First-principles data

alpha-aluminium oxide [R-3c, #167], H_i-V_O pair, q = -3, point group C1 | r2SCAN | defect bond length d_H-Al (shortest) 1.584 Å | net integrated spin magnetization 0 μ_B